Computed values

Calculations on orthorhombic Ca5Ga6Y [Immm, #71] with r²SCAN yield a N_3d(EF) of Ca in states/(eV·Ca atom) of 0.31, a N_4d(EF) of Y in states/(eV·Y atom) of 0.63, a N_4s(EF) of Ga in states/(eV·Ga atom) of 0.042 and a N_4p(EF) of Ga in states/(eV·Ga atom) of 0.46.
Calculations on monoclinic AsZn [Cm, #8] with r²SCAN yield a worst-axis ρ0λ of 298 ×10⁻¹⁶ Ω m².
With r²SCAN, we obtain for tetragonal Al3Cu4GaY2 [P-4m2, #115] a V/N of 17.0 A^3/atom.
With r2SCAN+rVV10, we obtain for triclinic C10H10Cl10Cu3N2 [P-1, #2] a nearest-neighbour bond length d(N–H) of 1.03 angstrom, a nearest-neighbour bond length d(H–C) of 1.08 angstrom, a distance between nearest carbon atoms of 1.37 angstrom, a nearest-neighbour bond length d(C–Cl) of 1.71 angstrom and a nearest-neighbour bond length d(Cu–Cl) of 2.24 angstrom.